DFT results

YRh6Zn5 in No. 71 by r2SCAN => atomic volume 14.3 A^3/atom